Computed values

Crystal & System & Functional & Remark & Result \\
\hline
methylated amorphous SiO2 (a model of SiOCH), with 2.8 Si-CH3 and 1.4 OH per nm² & reaction O-H* + MoCp2H2 → O-MoH2(C5H5)* + CpH (MoCp2H2 = bis(cyclopentadienyl)dihydridomolybdenum), 1.45 nm² cell, gas at 10 Pa & transition-state theory on r2SCAN+rVV10 & this method missed its lab check on sticking probabilities; one patch of a glass that a learned potential made; the slab may have a lower form & activation energy for reaction out of the adsorbed state from the Arrhenius equation at 250 °C 1.77 eV; log10 A (s⁻¹), reaction from the adsorbed state, 250 °C 11.6; log10 of the surface reaction rate constant relative to the adsorbed state, k in s⁻¹, T = 250 °C -5.5; base-10 logarithm of the reverse rate coefficient in s⁻¹ at 250 °C 2.5; log10 γ (γ = reaction probability per collision) at 250 °C -15.4 \\
clean TiN(100) & reaction [C4H10N]* + MoCl5 → Cl* + [C4H10N]MoCl4 at a full inhibitor layer of butylamine (bound by BuNH2 → C4H10N* + ½ H2; 5.6 per nm²), at a gas pressure of 10 Pa, in a 1.78 nm² simulation cell & transition-state theory on r2SCAN+rVV10 & not checked against measurements; from a constrained structure, not a true saddle; the adsorbed precursor is ionized, so this holds only at about one per cell; the top may be a constrained point on the way into the layer; with estimated vibrations & activation energy for reaction out of the adsorbed state from the Arrhenius equation at 400 °C 0.46 eV; log10 A (s⁻¹), reaction from the adsorbed state, 400 °C 12.2; log10 of the surface reaction rate constant relative to the adsorbed state, k in s⁻¹, T = 400 °C 8.8 \\
amorphous HfO2 with 6.7 OH per 100 Å² of surface & reaction [C5H7O2]* + HfCp2Me2 → Me* + [C5H7O2]Hf(C5H5)2Me* (HfCp2Me2 = bis(cyclopentadienyl)dimethylhafnium) at a full inhibitor layer of acetylacetone (enol) (bound by Hacac + OH* → C5H7O2* + H2O; 3.3 per nm²), less one molecule per cell,, at a gas pressure of 10 Pa, in a 1.19 nm² simulation cell & transition-state theory on r2SCAN+rVV10 & not checked against measurements; an unconfirmed saddle; one patch of a glass that a learned potential made; with estimated vibrations & activation energy for reaction out of the adsorbed state from the Arrhenius equation at 250 °C 1.44 eV; log10 A (s⁻¹), reaction from the adsorbed state, 250 °C 11.3; log10 of the surface reaction rate constant relative to the adsorbed state, k in s⁻¹, T = 250 °C -2.6; log10 of the gross forward rate per site in s⁻¹ at 250 °C, not corrected for the reverse reaction -11.4 \\
Ru(0001) (clean surface) & reaction [C6H13S]* + Ru(tmm)(CO)3 → [C6H13S]Ru(tmm)(CO)2* + CO (Ru(tmm)(CO)3 = tricarbonyl(trimethylenemethane)ruthenium) at a full inhibitor layer of hexanethiol (bound by HexSH → C6H13S* + ½ H2; 5.7 per nm²), at a gas pressure of 10 Pa, in a 1.57 nm² simulation cell & transition-state theory on optB88-vdW//r2SCAN+rVV10 & not checked against measurements; a higher saddle may lie on the way; from a constrained structure, not a true saddle; with estimated vibrations & activation energy for reaction out of the adsorbed state from the Arrhenius equation at 250 °C 2.94 eV; log10 of the surface reaction rate constant relative to the adsorbed state, k in s⁻¹, T = 250 °C -15.9; log10 γ (γ = reaction probability per collision) at 250 °C -30.6 \\
hydroxylated m-ZrO2(-111) with 4.5 bridging OH/nm² & reaction O-H* + Ru(EtCp)2 → O-Ru(EtCp)* + EtCpH (Ru(EtCp)2 = bis(ethylcyclopentadienyl)ruthenium) at a full inhibitor layer of (dimethylamino)trimethylsilane (bound by SiMe3(NMe2) + H* → SiC3H9* + C2H7N; 3.0 per nm²), at a gas pressure of 10 Pa, in a 1.33 nm² simulation cell & transition-state theory on HSE06-D3(BJ)//r2SCAN+rVV10 & not checked against measurements; from a constrained structure, not a true saddle; with estimated vibrations & activation energy for reaction out of the adsorbed state from the Arrhenius equation at 250 °C 6.16 eV; log10 of the surface reaction rate constant relative to the adsorbed state, k in s⁻¹, T = 250 °C -46.9; log10 γ (γ = reaction probability per collision) at 250 °C -59.9 \\
amorphous Si3N4 surface with 4.3 NH2 nm⁻² and 4.3 NH nm⁻² & reaction NH2* + benzotriazole → C6H4N3* + NH3, at a gas pressure of 10 Pa, in a 1.16 nm² simulation cell & transition-state theory on ωB97M-V//r2SCAN+rVV10 & r2SCAN+rVV10 missed its lab check on sticking probabilities; its edge-sharing tetrahedra may be unusually reactive; one patch of a glass that a learned potential made; the saddle may be that of another motion; the slab has a lower form & activation energy for reaction out of the adsorbed state from the Arrhenius equation at 250 °C 1.22 eV; log10 of the surface reaction rate constant relative to the adsorbed state, k in s⁻¹, T = 250 °C 1.1; base-10 logarithm of the reverse rate coefficient in s⁻¹ at 250 °C 4.4; log10 γ (γ = reaction probability per collision) at 250 °C -6.1 \\
AlN(0001) with 3/4 ML NH2 and 1/4 ML NH3 on the top-layer Al atoms & reaction N-H* + RuO4 → N-RuO3(OH)*, at a gas pressure of 10 Pa, in a 1.00 nm² simulation cell & transition-state theory on rev-vdW-DF2//r2SCAN+rVV10 & this method missed its lab check on sticking probabilities; the polar slab has an unscreened field & activation energy for reaction out of the adsorbed state from the Arrhenius equation at 250 °C 1.98 eV; log10 of the surface reaction rate constant relative to the adsorbed state, k in s⁻¹, T = 250 °C -7.2; base-10 logarithm of the reverse rate coefficient in s⁻¹ at 250 °C 8.1; log10 of the gross forward rate per site in s⁻¹ at 250 °C, not corrected for the reverse reaction -15.3 \\
amorphous TiO2 with 4.1 OH per 100 Å² of surface & reaction O-H* + Ru(tmm)(CO)3 → O-Ru(CO)3(tmm·H)* (Ru(tmm)(CO)3 = tricarbonyl(trimethylenemethane)ruthenium) at a full inhibitor layer of aniline (bound by aniline + OH* → C6H6N* + H2O; 2.7 per nm²), at a gas pressure of 10 Pa, in a 1.46 nm² simulation cell & transition-state theory on HSE06-D3(BJ)//r2SCAN+rVV10 & not checked against measurements; an unconfirmed saddle; one patch of a glass that a learned potential made; with estimated vibrations & activation energy for reaction out of the adsorbed state from the Arrhenius equation at 250 °C 1.61 eV; log10 of the surface reaction rate constant relative to the adsorbed state, k in s⁻¹, T = 250 °C -3.0; log10 γ (γ = reaction probability per collision) at 250 °C -12.3 \\
Mo(110) (clean surface) & reaction MoCl5 → MoCl5* (between the inhibitors) at a full inhibitor layer of 1-octanethiol (bound by OctSH → C8H17S* + ½ H2; 5.9 per nm²), less one molecule per cell,, at a gas pressure of 10 Pa, in a 1.54 nm² simulation cell & transition-state theory on optB88-vdW//r2SCAN+rVV10 & not checked against measurements; each molecule is taken to wait as the bound ion; from a constrained structure, not a true saddle; the adsorbed precursor is ionized, so this holds only at about one per cell; the inhibitors move aside, over an unknown barrier; the reference layer relaxed to a lower form; the top may be a constrained point on the way into the layer; with estimated vibrations & activation energy for reaction out of the adsorbed state from the Arrhenius equation at 400 °C 1.18 eV; log10 of the surface reaction rate constant relative to the adsorbed state, k in s⁻¹, T = 400 °C 3.4 \\
amorphous Al2O3 with 7.2 OH per 100 Å² of surface & reaction OH* + AcOH → OAc* + H2O (AcOH = acetic acid), at a gas pressure of 10 Pa, in a 1.11 nm² simulation cell & transition-state theory on rev-vdW-DF2//r2SCAN+rVV10 & this method missed its lab check on sticking probabilities; includes a surface proton's move; one patch of a glass that a learned potential made; the slab has a lower form; with estimated vibrations & activation energy for reaction out of the adsorbed state from the Arrhenius equation at 250 °C 0.58 eV; log10 of the surface reaction rate constant relative to the adsorbed state, k in s⁻¹, T = 250 °C 7.9 \\
bare W(110) & reaction Ta(NMe2)5 → Ta(NMe2)4* + NMe2* (Ta(NMe2)5 = pentakis(dimethylamido)tantalum) at a full inhibitor layer of acetylacetone (enol) (bound by Hacac → C5H7O2* + ½ H2; 2.7 per nm²), 1.48 nm² cell, gas at 10 Pa & transition-state theory on r2SCAN+rVV10 & not checked against measurements; from a constrained structure, not a true saddle; with estimated vibrations & activation energy for reaction out of the adsorbed state from the Arrhenius equation at 250 °C 4.93 eV; log10 A (s⁻¹), reaction from the adsorbed state, 250 °C 9.6; log10 of the surface reaction rate constant relative to the adsorbed state, k in s⁻¹, T = 250 °C -37.9; log10 γ (γ = reaction probability per collision) at 250 °C -50.7 \\
Cu(111) (clean surface) & reaction Ru(EtCp)2 → C14H17Ru* + H* (by C-H scission; Ru(EtCp)2 = bis(ethylcyclopentadienyl)ruthenium) at a full inhibitor layer of methanesulfonic acid (bound by MeSO3H → CH3SO3* + ½ H2; 5.4 per nm²), less one molecule per cell,, at a gas pressure of 10 Pa, in a 1.48 nm² simulation cell & transition-state theory on optB88-vdW//r2SCAN+rVV10 & not checked against measurements; the inhibitors move aside, over an unknown barrier; the reference layer relaxed to a lower form; with estimated vibrations & activation energy for reaction out of the adsorbed state from the Arrhenius equation at 250 °C 1.72 eV; log10 of the surface reaction rate constant relative to the adsorbed state, k in s⁻¹, T = 250 °C -2.7; base-10 logarithm of the reverse rate coefficient in s⁻¹ at 250 °C 8.5; log10 γ (γ = reaction probability per collision) at 250 °C -12.3 \\